- C8H6Cu2I2N2 (P21/c, #14): r2SCAN+rVV10 effective mass of electrons at an angle of 15° to the crystallographic a axis 7.7 m_0, electron mass 15° off the ab-plane normal 23 m_0, electron effective mass me* along the b direction 32 m_0